crystal	theory	remark	Schottky barrier Φ_n [eV]	Schottky barrier Φ_p [eV]
Fm-3m Au(111) on R-3c IrF3(0001)	r²SCAN+rVV10 with HSE06 band edges	this method failed a lab check: a barrier's change between two metals on one substrate	2.29	0.943
cubic TiRu (100) on cubic BaSnO3 (100), lattice match 2	r²SCAN+rVV10 with HSE06 band edges	this method failed a lab check: a barrier's change between two metals on one substrate	-0.939	3.52